## TmPdGa [Pnma]
r²SCAN results
density: 10.14 g/cm³
energy above competing phases: -42 meV/atom
states at Fermi level: 0.51 per eV per atom

## Sr₂CuO₂Cl [R-3m]
r²SCAN results
density: 3.99 g/cm³
energy above competing phases: -1 meV/atom
cohesive energy: 4.80 eV/atom

## Y₄TeS₂ [R-3m]
r2SCAN+rVV10 results
density: 5.14 g/cm³
energy above competing phases: 58 meV/atom
cohesive energy: 5.46 eV/atom
states at Fermi level: 0.46 per eV per atom

## Nd2RuC4 [Ibam]
r²SCAN results
density: 6.91 g/cm³
energy above competing phases: -8 meV/atom
states at Fermi level: 0.13 per eV per atom

## Li₃NiFe₄O₈ [P1]
r2SCAN+U results
density: 4.94 g/cm³
energy above competing phases: 36 meV/atom

## K₂SnTe₅ [I4/mcm]
r2SCAN+rVV10 results
density: 5.03 g/cm³
energy above competing phases: -20 meV/atom
cohesive energy: 2.88 eV/atom
measured: density = 5.02 g/cm³ (tetragonal, X-ray density)

## Cu2SnSe2S [Cmc21]
r²SCAN results
density: 5.44 g/cm³
energy above competing phases: 40 meV/atom
cohesive energy: 3.52 eV/atom

## Zr2Ti2C3 [C2/m]
r²SCAN results
density: 5.56 g/cm³
energy above competing phases: 15 meV/atom
cohesive energy: 7.15 eV/atom
states at Fermi level: 0.38 per eV per atom